1. amorphous HfO2 with 6.7 OH per nm², reaction O-[C3H9Si]* + InCp → O-In* + [C3H9Si]C5H5 (InCp = (cyclopentadienyl)indium) at a full inhibitor layer of (dimethylamino)trimethylsilane (bound by SiMe3(NMe2) + H* → SiC3H9* + C2H7N; 2.5 per nm²), less one molecule per cell,, 1.19 nm² cell: r²SCAN+rVV10 (remark: not checked against measurements; one patch of a glass that a learned potential made) TS energy relative to separated reactants 1.94 eV, surface reaction barrier starting from the adsorbed state 2.68 eV, reaction energy from the separated reactants to the adsorbed products 0.94 eV, ΔE_rxn (separated reactants → separated products) 1.54 eV
2. Cu(111) (clean surface), reaction HfCp(NMe2)3 → Hf(C5H5)(NMe2)2* + NMe2* (HfCp(NMe2)3 = (cyclopentadienyl)tris(dimethylamido)hafnium) at a full inhibitor layer of thiophene (bound by thiophene → C4H3S* + ½ H2; 4.7 per nm²), less one molecule per cell,, 1.48 nm² cell: rev-vdW-DF2//r²SCAN+rVV10 (remark: not checked against measurements; a surface atom is drawn up, over an unknown barrier; an unconfirmed saddle; the inhibitors move aside, over an unknown barrier) TS energy relative to separated reactants 1.44 eV, surface reaction barrier starting from the adsorbed state 2.06 eV, ΔETS, inhibited minus uninhibited surface, each at its best site 1.64 eV
3. TiN (100), bare, reaction NiCp2 → Ni(C5H5)* + C5H5* (NiCp2 = bis(cyclopentadienyl)nickel), 1.16 nm² cell: RPBE//r²SCAN+rVV10 (remark: r2SCAN+rVV10 missed its lab check on barriers; from a constrained structure, not a true saddle) TS energy relative to separated reactants 0.34 eV
4. Ru(0001) (clean surface), reaction [C3H4F3S]* + Ru(EtCp)2 → EtCp* + [C3H4F3S]Ru(EtCp) (Ru(EtCp)2 = bis(ethylcyclopentadienyl)ruthenium) at a full inhibitor layer of CF3C2H4SH (bound by CF3C2H4SH → C3H4SF3* + ½ H2; 5.7 per nm²), 1.57 nm² cell: rev-vdW-DF2//r²SCAN+rVV10 (remark: not checked against measurements; an inhibitor lifts off the surface, over an unknown barrier; includes a rearrangement of the surface; its electronic state is in doubt; the top may be a constrained point on the way into the layer) TS energy relative to separated reactants 7.22 eV